When tetragonal K1 La1 O6 Zr2 (No. 123) is calculated with PBEsol, the formation energy is -3.27 eV/atom. We ran SCAN on HfPtNi2Si4 (Pm) (remark: doubtful: it includes the strain energy of another functional's geometry) and found that its formation energy is -0.54 eV/atom. When FeSbAsS (P4/nmm) is calculated with LDA (remark: doubtful: it includes the strain energy of another functional's geometry), the formation energy is 0.14 eV/atom. When Mg4Zn3O7 (R-3m) is calculated with SevenNet-0 (machine-learned potential), the formation energy is -2.13 eV/atom. When WVGeSi3 (P4mm) is calculated with PBEsol, the formation energy is -0.38 eV/atom. We ran PBEsol on Li4Cd2SiGeO8 (Pm) and found that its formation energy is -2.02 eV/atom. When rhombohedral Bi1 Ga1 O3 (No. 167) is calculated with revPBE (remark: doubtful: it includes the strain energy of another functional's geometry), the formation energy is -1.28 eV/atom. We ran PBEsol on tetragonal Al6 As7 Ga1 (No. 119) and found that its formation energy is -0.42 eV/atom. When Hf3TiN4 (Pm-3m) is calculated with PBE, the formation energy is -1.74 eV/atom. When hexagonal Hf2 N4 Nb1 V1 (No. 187) is calculated with PET-MAD-S 1.6 (machine-learned potential), the formation energy is -1.57 eV/atom. We ran optB88-vdW on orthorhombic Se4 Te4 Ti1 W3 (No. 25) (remark: doubtful: it includes the strain energy of another functional's geometry) and found that its formation energy is -0.34 eV/atom. When trigonal Ba3 Ni1 O9 Ta2 (No. 164) is calculated with TPSS (remark: doubtful: it includes the strain energy of another functional's geometry), the formation energy is -2.80 eV/atom. When trigonal Al1 Ga1 Si6 Zr10 (No. 162) is calculated with r²SCAN, the formation energy is -0.77 eV/atom. We ran r²SCAN on tetragonal Ca1 Hf2 O6 Sr1 (No. 123) (remark: doubtful: it includes the strain energy of another functional's geometry) and found that its formation energy is -3.65 eV/atom. When tetragonal Al1 Bi2 O6 Ru1 (No. 123) is calculated with revPBE, the formation energy is -1.23 eV/atom. When hexagonal Au1 Na1 Te1 (No. 194) is calculated with PBEsol+D3(BJ) (remark: doubtful: it includes the strain energy of another functional's geometry), the formation energy is -0.45 eV/atom. When rhombohedral Ta4 W3 (No. 166) is calculated with optB88-vdW, the formation energy is 0.30 eV/atom. When monoclinic C7 Ge1 Si8 (No. 6) is calculated with PET-OMAD-S (machine-learned potential), the formation energy is -0.05 eV/atom. When HgMg3S4 (P3m1) is calculated with SevenNet-0 (machine-learned potential), the formation energy is -1.08 eV/atom. When rhombohedral Ca1 Te2 Zn1 (No. 166) is calculated with PET-OMat-S (machine-learned potential), the formation energy is -0.83 eV/atom. When tetragonal Mg1 O2 Sn1 (No. 129) is calculated with PBE, the formation energy is -1.81 eV/atom. We ran PBE on trigonal Lu1 O6 Te1 Ti1 (No. 149) and found that its formation energy is -2.38 eV/atom. We ran PBEsol on YIn4N5 (I4/mmm) and found that its formation energy is -0.23 eV/atom. We ran PET-MAD-S 1.6 (machine-learned potential) on tetragonal Ba1 Mg2 Pb1 (No. 123) and found that its formation energy is -0.12 eV/atom. Experiment gives BN (P63mc) a formation enthalpy of -262 kJ/mol (w-BN (wurtzitic), 298 K, derived from measured w-BN to h-BN transformation enthalpy, differential scanning calorimetry). We ran PET-OMAD-S (machine-learned potential) on w-BN and found that its formation energy is -1.37 eV/atom. When trigonal B1 Ga1 P2 (No. 156) is calculated with LDA, the formation energy is -0.17 eV/atom. When LaGeNO2 (I212121) is calculated with r²SCAN, the formation energy is -2.06 eV/atom. When ScHfMo2Ga2 (Amm2) is calculated with PBEsol, the formation energy is -0.32 eV/atom. We ran LDA on trigonal C1 Cr1 N1 Nb1 (No. 156) (remark: doubtful: it includes the strain energy of another functional's geometry) and found that its formation energy is -0.58 eV/atom. We ran LDA on tetragonal Br1 Cs2 F1 (No. 127) and found that its formation energy is -2.39 eV/atom. When cubic ordered Nb0.5Ta0.5 (No. 221) is calculated with MACE-MPA-0 (machine-learned potential), the formation energy is 0.00 eV/atom. We ran r²SCAN on orthorhombic K1 Ni1 O3 Y1 (No. 44) and found that its formation energy is -2.18 eV/atom.